[HSEsol] K2Cu4Nb2TeSe7 (Cm), far pair (remark: doubtful: it includes the strain energy of another functional's geometry): interaction energy of the pair (negative for attraction) = 0.003 eV
[hybrid DFT (HSE06)] Ca9Ag18Cd2Ga16 (C2/m), far pair (remark: doubtful: it includes the strain energy of another functional's geometry): interaction energy of the pair (negative for attraction) = -0.004 eV
[MACE-MPA-0 (machine-learned potential)] Y9Cu2Pd22Au3 (P1), middle pair: interaction energy of the pair (negative for attraction) = 0.006 eV
[optB88-vdW] Nb9Bi2S16 (C2/m), far pair (remark: doubtful: it includes the strain energy of another functional's geometry): interaction energy of the pair (negative for attraction) = 0.101 eV
[SCAN+rVV10] MgCd5Zn6S9Se3 (Cm), close pair (remark: doubtful: it includes the strain energy of another functional's geometry): interaction energy of the pair (negative for attraction) = 0.028 eV
[optB88-vdW] Ru2Zn11In (Pmma), middle pair (remark: doubtful: it includes the strain energy of another functional's geometry): interaction energy of the pair (negative for attraction) = -0.107 eV
[MACE-MPA-0 (machine-learned potential)] Ba3Mn3Zn3Se8S (Cm), far pair (remark: not the ground state): interaction energy of the pair (negative for attraction) = -0.096 eV
[r2SCAN+D4] Mg2Cd4Zn2PTe7 (Cm), close pair (remark: doubtful: the reference from which the result counts may be unsound): interaction energy of the pair (negative for attraction) = -0.202 eV
[r2SCAN+SOC] CuPd7Ag10 (P1), far pair (remark: doubtful: it includes the strain energy of another functional's geometry): interaction energy of the pair (negative for attraction) = 0.081 eV
[DFT (PBEsol)] In6Al5GeP10Sb2 (Cm), close pair (remark: doubtful: the reference from which the result counts may be unsound): interaction energy of the pair (negative for attraction) = 0.136 eV
[r2SCAN+SOC] Ta6SbAs8P3 (Cm), far pair (remark: doubtful: it includes the strain energy of another functional's geometry): interaction energy of the pair (negative for attraction) = -0.041 eV
[BEEF-vdW] In8MgSe7 (Cm), close pair (remark: doubtful: it includes the strain energy of another functional's geometry): interaction energy of the pair (negative for attraction) = -1.080 eV
[MS-PBEl] Sr2TaNb4CO8 (C2), far pair (remark: doubtful: it includes the strain energy of another functional's geometry): interaction energy of the pair (negative for attraction) = 0.193 eV
[DFT-LDA] NbSi7N8O4 (P1), middle pair (remark: doubtful: it includes the strain energy of another functional's geometry): interaction energy of the pair (negative for attraction) = -0.331 eV
[DFT (PBEsol)] Sc8S4AsSe7 (C2), close pair: interaction energy of the pair (negative for attraction) = -0.971 eV
[SevenNet-l3i5 (machine-learned potential)] Y21Se12Cl2 (P-3), far pair: interaction energy of the pair (negative for attraction) = -0.049 eV
[HSE06+D3(BJ)] Al2In13Ga9Se24 (P3), far pair (remark: doubtful: it includes the strain energy of another functional's geometry): interaction energy of the pair (negative for attraction) = -0.079 eV
[PET-MAD-S 1.6 (machine-learned potential)] Cu10Sn5Te13I2 (Cm), middle pair: interaction energy of the pair (negative for attraction) = -0.364 eV
[DFT (PBEsol)] Mg11AuZn2Ga2 (P1), far pair (remark: doubtful: the cell, or its vacuum, may be too small for this result): interaction energy of the pair (negative for attraction) = -0.106 eV
[PET-MAD-S 1.6 (machine-learned potential)] Nb5AsTe2 (Cm), close pair: interaction energy of the pair (negative for attraction) = -0.146 eV
[TM] Be2Cu4Sn2PS7 (Ima2), middle pair (remark: doubtful: it includes the strain energy of another functional's geometry): interaction energy of the pair (negative for attraction) = -0.142 eV
[r2SCAN+rVV10] Mg4B15Ge (Cm), middle pair (remark: doubtful): interaction energy of the pair (negative for attraction) = -1.149 eV
[PET-OMat-S (machine-learned potential)] Nb2Mo16C9 (C2), middle pair: interaction energy of the pair (negative for attraction) = -0.019 eV
[DFT (r2SCAN)] Ag4In2B2PSe7 (P1), far pair: interaction energy of the pair (negative for attraction) = -0.061 eV
[hybrid DFT (HSE06)] Mn3Al9Ga (C2/m), middle pair (remark: doubtful: it includes the strain energy of another functional's geometry): interaction energy of the pair (negative for attraction) = 0.109 eV
[rev-vdW-DF2] Mg2Cu4Si2S2SbTe5 (P1), far pair (remark: doubtful: it includes the strain energy of another functional's geometry): interaction energy of the pair (negative for attraction) = -0.043 eV
[DFT (PBEsol)] LuIn8As9 (Cm), close pair: interaction energy of the pair (negative for attraction) = -0.052 eV
[optB88-vdW] Rb3K3Pd3SiC5 (P31m), close pair (remark: doubtful: it includes the strain energy of another functional's geometry): interaction energy of the pair (negative for attraction) = -0.563 eV
[WC] Ru4BeSn7 (Cm), close pair (remark: doubtful: it includes the strain energy of another functional's geometry): interaction energy of the pair (negative for attraction) = -0.294 eV
[PET-MAD-S 1.6 (machine-learned potential)] Hf4W2Al5Sn (C2), middle pair: interaction energy of the pair (negative for attraction) = -0.055 eV
[DFT (r2SCAN)] ZrRu17 (C2/m), close pair (remark: doubtful): interaction energy of the pair (negative for attraction) = 0.226 eV
[hybrid DFT (HSE06)] Ca3Mg3Pd5AuGa6 (P31m), far pair (remark: doubtful: it includes the strain energy of another functional's geometry): interaction energy of the pair (negative for attraction) = -0.009 eV